Computed values

gas-phase reaction TiCl4 + C6H5OH → Ti(OC6H5)Cl3 + HCl, second reactant: a molecular model of a phenolic hydroxyl; surface modeled: an oxidised carbon mask, or a resist by r2SCAN-D4//ωB97X-D3(BJ) (remark: not checked against measurements) -> heat of reaction ΔH at 298 K -8.8 kJ/mol
gas-phase reaction CH3NH2 → CH3 + NH2 by rev-vdW-DF2//PBE0-D3(BJ) -> ΔH<sub>rxn</sub> at 298 K 356.5 kJ/mol
gas-phase reaction CH3CHCH2 → CH2CH + CH3 by ωB97M(2)//PBE0-D3(BJ) (remark: not checked against measurements) -> ΔH<sub>rxn</sub> at 298 K 430.4 kJ/mol
the gas-phase abstraction SnCl2 + SiH3 → SnCl + SiH3Cl by r2SCAN-D4//ωB97X-D3(BJ) -> heat of reaction ΔH at 298 K -42.4 kJ/mol
gas-phase reaction SiCl3OCH(CH2N(CH3)2)(CH3) → SiCl3OC(CH2)(CH3) + HN(CH3)2 by optB88-vdW//PBE0-D3(BJ) (remark: not checked against measurements) -> ΔH<sub>rxn</sub> at 298 K 75.8 kJ/mol
the gas-phase reaction WF6 + cyclo[CH2SiH2CH2SiH2] → W(CH2SiH2CH2SiH2F)F5, second reactant: a molecular model of a carbosilane ring of two Si; surface modeled: a low-k organosilicate by PBE0-D3(BJ)//ωB97X-D3(BJ) (remark: not checked against measurements) -> heat of reaction ΔH at 298 K -63.5 kJ/mol
the gas-phase reaction As(NMe2)3 + HF → AsF(NMe2)2 + HNMe2 by ωB97M-V//PBE0-D3(BJ) (remark: not checked against measurements) -> heat of reaction at 298 K (ΔH, negative if exothermic) -53.4 kJ/mol, Δ<sub>r</sub>G (298 K, 1 bar) -67 kJ/mol, Δ<sub>r</sub>G (500 K, 1 bar) -76 kJ/mol, Δ<sub>r</sub>G (700 K, 1 bar) -84 kJ/mol
gas-phase reaction Cu(hfac)(vtms) + H2 → CuH(vtms) + Hhfac, hfac: hexafluoroacetylacetonato, vtms: vinyltrimethylsilane by PBE0-D3(BJ) (remark: not checked against measurements) -> heat of reaction at 298 K (ΔH, negative if exothermic) 163.0 kJ/mol, reaction entropy ΔS<sub>r</sub> (298 K, 1 bar) 83 J/(mol K)
gas-phase reaction PH2(NCO) → PH + HNCO by ωB97M(2)//PBE0-D3(BJ) (remark: not checked against measurements) -> heat of reaction at 298 K (ΔH, negative if exothermic) 210.5 kJ/mol
gas-phase ligand-exchange reaction SiCl(CH<sub>3</sub>)<sub>3</sub> + Al(CH<sub>3</sub>)<sub>3</sub> → Si(CH<sub>3</sub>)<sub>4</sub> + Al(CH<sub>3</sub>)<sub>2</sub>Cl by PBE0-D3(BJ)//ωB97X-D3(BJ) (remark: not checked against measurements) -> heat of reaction ΔH at 298 K -59.9 kJ/mol
gas-phase reaction SiH2I2 → SiH2I + I by r2SCAN+rVV10//PBE0-D3(BJ) (remark: not checked against measurements) -> ΔH<sub>rxn</sub> at 298 K 286.8 kJ/mol
the gas-phase reaction Mg(acac)2 + H2O → Mg(OH)(acac) + Hacac, acac: acetylacetonato by CCSD(T)//PBE0-D3(BJ) (remark: not checked against measurements) -> heat of reaction at 298 K (ΔH, negative if exothermic) 142.1 kJ/mol
gas-phase reaction AlH2(N(CH3)2) → AlH2 + N(CH3)2 by ωB97M(2)//PBE0-D3(BJ) (remark: not checked against measurements) -> ΔH<sub>rxn</sub> at 298 K 406.6 kJ/mol
gas-phase reaction SiH3(NiPr2) + H2O → SiH3(OH) + HNiPr2 by PBE0-D3(BJ) (remark: not checked against measurements) -> heat of reaction at 298 K (ΔH, negative if exothermic) -41.0 kJ/mol, reaction entropy ΔS<sub>r</sub> (298 K, 1 bar) 23 J/(mol K)
gas-phase reaction SbH2(NEtMe) → SbH2(NHMe) + C2H4 by PBE0-D3(BJ) (remark: not checked against measurements) -> heat of reaction at 298 K (ΔH, negative if exothermic) 90.0 kJ/mol, reaction entropy ΔS<sub>r</sub> (298 K, 1 bar) 163 J/(mol K)
gas-phase reaction Al(acac)Cl2 → AlCl2 + acac, acac: acetylacetonate by rev-vdW-DF2//PBE0-D3(BJ) (remark: not checked against measurements) -> ΔH<sub>rxn</sub> at 298 K 555.1 kJ/mol
gas-phase reaction GeCp2 + H2O → GeCp(OH) + CpH by PBE0-D3(BJ) (remark: not checked against measurements) -> heat of reaction at 298 K (ΔH, negative if exothermic) 6.3 kJ/mol, reaction entropy ΔS<sub>r</sub> (298 K, 1 bar) 13 J/(mol K)
the gas-phase reaction Al(C2H5)I2 → AlI2 + C2H5 by PBE0-D3(BJ) (remark: not checked against measurements) -> ΔH<sub>rxn</sub> at 298 K 295.0 kJ/mol, reaction entropy ΔS at T = 298 K and p = 1 bar 179 J/(mol K)
the gas-phase silylation WCl5 + SiH4 → W(SiH3)Cl4 + HCl by PBE0-D3(BJ)//ωB97X-D3(BJ) (remark: not checked against measurements; strong spin-orbit coupling is left out) -> heat of reaction ΔH at 298 K 65.5 kJ/mol
gas-phase reaction Sc(OMe)3 + H2O → Sc(OH)(OMe)2 + MeOH by CCSD(T)//PBE0-D3(BJ) (remark: not checked against measurements) -> heat of reaction at 298 K (ΔH, negative if exothermic) 9.3 kJ/mol
the gas-phase reaction AsH2(NEtMe) → AsH + HNEtMe by PBE0-D3(BJ) (remark: not checked against measurements) -> heat of reaction at 298 K (ΔH, negative if exothermic) 122.8 kJ/mol, reaction entropy ΔS<sub>r</sub> (298 K, 1 bar) 156 J/(mol K)
the gas-phase reaction Al(CH3CH(CH2)CH3)Br2 → AlBr2 + CH3CH(CH2)CH3 by CCSD(T)//PBE0-D3(BJ) (remark: not checked against measurements) -> ΔH<sub>rxn</sub> at 298 K 329.8 kJ/mol
gas-phase reaction Nb(NtBu)(OiPr)3 → Nb(NtBu)H(OiPr)2 + Me2CO by PBE0-D3(BJ) (remark: not checked against measurements) -> heat of reaction at 298 K (ΔH, negative if exothermic) 199.9 kJ/mol, reaction entropy ΔS<sub>r</sub> (298 K, 1 bar) 207 J/(mol K)
the gas-phase reaction WF6 + SiH3NHSiH3 → W(N(SiH3)2)F5 + HF, second reactant: a molecular model of an imide bridge; surface modeled: silicon nitride by CCSD(T)//ωB97X-D3(BJ) (remark: not checked against measurements) -> heat of reaction ΔH at 298 K 27.9 kJ/mol